{"formula": "thermal ALD of Cu on Cu(111) from Cu(hfac)(cod), then CH3CH(CH3)OH", "case": "doses: 10 Pa for 2 s then 100 Pa for 10 s, with 5 s purges, cod: 1,5-cyclooctadiene, hfac: hexafluoroacetylacetonate", "xc": "a mean-field microkinetic model on optB88-vdW//rev-vdW-DF2 (worse than guessing on published processes)", "remark": "this model missed its lab check; the precursor already loosens a ligand as it lands; the model has no sink for the precursor's carbon, so any that stays limits growth; no growth of Cu; that may be false, as this functional puts deposition too far uphill", "net Cu loading per cycle at T = 100 °C [atoms/nm²]": 0.051}